DFT results

Q: What does SevenNet-0 (machine-learned potential) give for tetragonal Fe2CoB2 (P4/mbm, tetragonal) (remark: doubtful: it relaxed to a cell whose proportions differ from the given one's by over 8%)?
A: The mean atomic volume is 8.6 A^3/atom.

Task: estimate the SevenNet-l3i5 (machine-learned potential) result for monoclinic Pt2Pd5 (C2/m, monoclinic).
Answer: mean atomic volume 15.5 A^3/atom

Q: What does GGA-PBEsol give for tetragonal Pd5Ag2As (I4/mmm, tetragonal)?
A: The mean atomic volume is 15.2 A^3/atom.

Task: estimate the r²SCAN+D3(BJ) result for hexagonal Ta2WMoSe8 (P-6m2, hexagonal) (uniaxial [11-20] strain of -0.8%).
Answer: mean atomic volume 21.2 A^3/atom

Task: estimate the vdW-DF3-opt1 result for C7H4I2O (P21).
Answer: mean atomic volume 14.2 A^3/atom

Q: What does SevenNet-0+D3(BJ) (machine-learned potential) give for monoclinic ordered Mg0.5Cd0.5Te (Cm, monoclinic) (ordered Cm structure with 54% unlike-atom pairs)?
A: The mean atomic volume is 33.9 A^3/atom.

Task: estimate the SevenNet-l3i5 (machine-learned potential) result for monoclinic LiLu2NbO6 (P21/c, monoclinic).
Answer: mean atomic volume 12.1 A^3/atom

Task: estimate the SevenNet-l3i5 (machine-learned potential) result for orthorhombic Sc3Hf2TaPt6 (Cmmm, orthorhombic).
Answer: mean atomic volume 18.4 A^3/atom